First-principles data

At the transition-state theory on HSE06-D3(BJ)//r2SCAN+rVV10 level, the reaction O-W(NtBu)2(NMe2)* → O-WH(NtBu)2* + MeN=CH2 (β-hydride elimination; following O-H* + W(NtBu)2(NMe2)2 → O-W(NtBu)2(NMe2)* + HNMe2; the grafted W is bonded to one O of the surface) on α-cristobalite SiO2(101) surface with 4.9 single silanol groups/nm² (computational cell spanning 1.63 nm^2) (remark: not checked against measurements) shows a decadic logarithm of the unimolecular rate constant in s⁻¹ for barrier crossing at 100 °C of -19.4, a decadic logarithm of the unimolecular rate constant in s⁻¹ for barrier crossing at 200 °C of -12.7, a decadic logarithm of the unimolecular rate constant in s⁻¹ for barrier crossing at 300 °C of -8.3 and a decadic logarithm of the unimolecular rate constant in s⁻¹ for barrier crossing at 400 °C of -5.2.